First-principles data

D1a WNi4 was studied in DFT-PBEsol (remark: not checked against measurements), where its a-axis Drude plasma energy squared equals 8.39 eV² and its c-axis Drude plasma energy squared equals 15.0 eV².
monoclinic CoGe (C2/m) was studied in RPBE (remark: not checked against measurements), where its squared Drude plasma frequency in energy units, xx, along a equals 5.35 eV², its square of the intraband plasma energy, yy component along the b axis equals 36.5 eV² and its squared Drude plasma frequency in energy units, zz equals 8.56 eV².